{"formula": "HgZn7Se8", "sg": "Pm", "case": "neutral Se vacancy (site 5 of 8), 32-atom cell, from the pure elements", "xc": "r²SCAN+D4", "energy of formation [eV]": 2.35}